At the a mean-field microkinetic model on rev-vdW-DF2 (worse than guessing on published processes) level, thermal ALD of NiSi on Ni/Si-terminated NiSi(111) from NiCp(NO), then SiCl4, then H2 (doses: 10 Pa for 2 s then 100 Pa for 10 s then 100 Pa for 10 s, with 5 s purges) (remark: this model missed its lab check; the model has no sink for the precursor's carbon, so any that stays limits growth; saturation is unsure, as dense layers rebuild the surface; self-limited growth, off the film's composition, with solid C favoured) shows a net areal density of Ni atoms added per cycle at 300 °C of 0.87 atoms/nm², a net areal density of Si atoms added per cycle at 300 °C of 0.00 atoms/nm², a net areal density of Ni atoms added per cycle at 400 °C of 2.4 atoms/nm² and a net areal density of Si atoms added per cycle at 400 °C of 0.00 atoms/nm². At the a mean-field microkinetic model on rev-vdW-DF2 (worse than guessing on published processes) level, thermal ALD of Ni2Si on Ni-terminated δ-Ni2Si(100) (axes b < a < c) from Ni(EtCp)2, then SiH4 (doses: 10 Pa for 2 s then 100 Pa for 10 s, with 5 s purges) (remark: this model missed its lab check; growth from the precursor alone may be false; the model has no sink for the precursor's carbon, so any that stays limits growth; saturation is unsure, as dense layers rebuild the surface; unlimited, CVD-like growth from an endless supply of gas, off the film's composition, with solid C favoured) shows a net areal density of Ni atoms added per cycle at 200 °C of 0.21 atoms/nm² and a net areal density of Si atoms added per cycle at 200 °C of 0.41 atoms/nm².